Calculated properties

compound; symmetry; system; method; result
Sc3Ga2Al2N7; R-3m, No. 166; lattice parameters set to Sc3In2Al2N7 values; HSE; "mean nearest-neighbour distance 2.195 angstrom; average nearest-neighbor distance at the 6-coordinate Ga site 2.198 angstrom"
HgZn4Te5; I-4m2; +2.4% shear strain between [100] and [001]; HSE; "mean nearest-neighbour distance 2.674 angstrom; shortest Te–neighbor distance in the first coordination shell 2.652 angstrom; distance from Te to its farthest first-shell neighbor 2.819 angstrom"
NbRuRhPt; Pmmm, No. 47; lattice parameters set to MoRuRhPt values; r²SCAN; "mean nearest-neighbour distance 2.693 angstrom; average nearest-neighbor distance at the 12-coordinate Nb site 2.729 angstrom"
SrCdOTe; P63mc, No. 186; lattice parameters set to SrZnOTe values; r²SCAN; "mean nearest-neighbour distance 2.344 angstrom; mean first-shell distance ⟨R⟩ for the Cd site 2.092 angstrom"